Calculated properties

Formula  Space group  Case  Theory  Remark  Result
the gas-phase reaction Al(CH3CH(CH2)CH3)2(iPr-amd) → Al(CH3CH(CH2)CH3)2 + iPr-amd  -  iPr-amd: N,N'-diisopropylacetamidinate  ωB97M-V//PBE0-D3(BJ)  not checked against measurements  reaction enthalpy at 298 K 525.6 kJ/mol
gallium nitride  -  V_Ga-Fe_Ga pair, charge -2, spin 3, about C1 symmetry, nucleus: Ga with 4 N at 1.86 to 1.98 Å, 3.13 Å from the atom with the most spin, mean of 2 alike  DD-PBE0 on HSE06 geometries  -  ⁶⁹Ga quadrupolar coupling constant C_Q -24.0 MHz; spin-up minus spin-down electron count in the atom's Voronoi cell 0.023 electrons
bare TiN(100)  -  reaction [C6H4N3]* + Ru(tmm)(CO)3 → [C6H4N3]Ru(tmm)(CO)2* + CO (Ru(tmm)(CO)3 = tricarbonyl(trimethylenemethane)ruthenium) at a full inhibitor layer of benzotriazole (bound by benzotriazole → C6H4N3* + ½ H2; 5.0 per nm²), 1.78 nm² cell, gas at 10 Pa  transition-state theory on rev-vdW-DF2//r2SCAN+rVV10  not checked against measurements; from a constrained structure, not a true saddle; other bonds change too; the final products' energy is unknown; with estimated vibrations  common logarithm of the net per-site reaction rate in s⁻¹ at 150 °C, competition from other reactions ignored -73.2; common logarithm of the net per-site reaction rate in s⁻¹ at 250 °C, competition from other reactions ignored -59.6; common logarithm of the net per-site reaction rate in s⁻¹ at 350 °C, competition from other reactions ignored -50.4
freestanding (110)-oriented tetragonal ZrO2 (P42/nmc) thin film with a thickness of 6 cation layers  -  indexed on a 3.6 × 3.6 × 5.2 Å cell, with 1 NH3 taken up on each face per 26 Å² cell  one-shot HSE06 on r2SCAN+rVV10 orbitals and geometries  not checked against measurements; it may have no barrier to the lower form; only metastable  surface energy γ (mean of both faces, relative to the crystal and free NH3 at 0 K) 1.2 J m⁻²; E − E_ref (ref.: bulk monoclinic P21/c with isolated NH3 at 0 K) 435.1 meV per cation; reaction energy per NH3 taken up by the bare film (negative if exothermic) -0.916 eV
B2 RhGa  Pm-3m  r2SCAN structure  r2SCAN + Boltzmann transport with a constant mean free path  this method missed its lab check; the mean Hall coefficient's sign depends on the scattering that is assumed  ordinary R_H at 295 K (low-field limit, negative if electron-like) -2.21 ×10⁻¹⁰ m³/C
ilmenite-type NaTaO3  -  stress-free  DFT-PBEsol  not checked against measurements; the ilmenite-type cell's phonons weren't tested  ΔE vs. perovskite 118.5 meV per formula unit
H_i in a-In-Ga-Zn-O (In:Ga:Zn = 2:1:1)  -  charge -1, with H bonded to Zn at 1.65 Å, In at 1.97 Å, and 2.56 Å from the nearest O  DFT-r2SCAN  a learned potential made the glass; this method's wavenumbers just missed their lab check  highest harmonic vibrational frequency of H 1488 cm^-1; Bader atomic charge of H -0.44 e
gas-phase dissociative electron attachment e⁻ + GaCl2(Me-amd) → GaCl(Me-amd) + Cl⁻  -  Me-amd: N,N'-dimethylacetamidinato  ωB97M-V//ωB97X-D3(BJ)  not checked against measurements  thermodynamic energy threshold E_thr at 0 K 0.94 eV
the aqueous cleavage of the Sn-O bond of Sn(OH)3-OSn(OH)3 (a cluster model of SnO2) by water  -  1 further explicit water, in pure water, hydrolysis  B3LYP-D4/C-PCM  this method missed its lab check; the metal has fewer neighbors than in many solids, so may react far more easily than its film; the metal may hold too few waters; ωB97M-V's barriers on metals are below measured ones; forms with a further bridge, which can be much lower, were left out  Gibbs free energy increase at 25 °C between the two points that define the ωB97M-V barrier 28.6 kJ/mol
clean Ru(0001) surface  -  S atom (bonded to H and C, and to 2 Ru of the surface) of intact adsorbed HexSH, coverage 0.99 per nm²  r2SCAN ΔSCF on r2SCAN+rVV10 geometries  its lab check passed, but had no case like this; at best metastable, as a reacted form is lower  S 2p3/2 core-level binding energy (CLBE, Fermi-level reference, aligned to one measured peak) 164.00 eV
gaseous bis(diethylamino)silane (SiH2(NEt2)2)  -  N atom (bonded to 2 C and Si; one of 2 alike), isolated molecule  r2SCAN+rVV10  -  shortest N–C bond 1.45 Å; length of the longest nitrogen–carbon bond 1.46 Å; r(N-Si) 1.71 Å
layered hexagonal (held flat) AlN with compensating vacancies on 2.08% of the cation sites and compensating vacancies on 2.08% of the N sites  -  stress-free, Al47N47 cell  DFT-PBEsol  -  lattice parameter a 3.310 Å; c 4.141 Å
magnesium oxide  -  Ge_Mg center, charge +2, no free-carrier scattering, 1e20 defects/cm³  HSE06 (partly with r2SCAN force constants) + T-matrix and Boltzmann transport  the same calculation in r2SCAN missed its lab check on dopants that give free carriers; the defect's scattering is probably a little low  mean phonon-defect scattering rate τ⁻¹ at a frequency of 2 THz 0.57 ns⁻¹; mean phonon-defect scattering rate τ⁻¹ at a frequency of 3 THz 3.4 ns⁻¹; mean phonon-defect scattering rate τ⁻¹ at a frequency of 4 THz 17 ns⁻¹; mean phonon-defect scattering rate τ⁻¹ at a frequency of 6 THz 170 ns⁻¹; mean phonon-defect scattering rate τ⁻¹ at a frequency of 8 THz 110 ns⁻¹; mean phonon-defect scattering rate τ⁻¹ at a frequency of 12 THz 140 ns⁻¹
amorphous In-Ga mixed oxide with a molar In-to-Ga ratio of 1:2  -  Ga atom (bonded to 4 O at 1.81 to 1.90 Å) (the higher in coupling of 2 such), defect-free, quenched sample 1  DFT-r2SCAN  such values missed their lab check; a learned potential made the glass  gallium-71 quadrupolar coupling C_Q 15.7 MHz; η (EFG) 0.59
ZrO2:Ce (Pca2₁, Ce on 6.25% of cation sites)  -  clamped to the polar phase's (111) plane at 0% biaxial strain, in its own lowest orientation, one quasi-random Zr30Ce2O64 cell  HSE06 on r2SCAN+rVV10 geometries  not checked against measurements  relative energy with respect to the ferroelectric Pca2_1 film 0.0 meV per formula unit
amorphous oxide with a metal composition of In:Ga:Zn = 1:3:2  -  defect-free  r2SCAN with semicore states  such values missed their lab check; a learned potential made the glass  ¹⁷O C_Q magnitude averaged over sites and over 6 quenched models 4.22 MHz; mean ¹⁷O QCC magnitude (C_Q, lowest of 6 quenched configurations) 3.91 MHz; average magnitude of the ¹⁷O quadrupole coupling constant C_Q, highest of 6 melt-quenched structures 4.43 MHz; scatter (1σ) of the mean size of the quadrupole coupling C_Q of ¹⁷O (over 6 quenched samples) 0.18 MHz; mean size of the quadrupole coupling C_Q of ⁶⁷Zn (mean over 6 quenched samples) 22.6 MHz; mean size of the quadrupole coupling C_Q of ⁶⁷Zn (lowest of 6 quenched samples) 20.5 MHz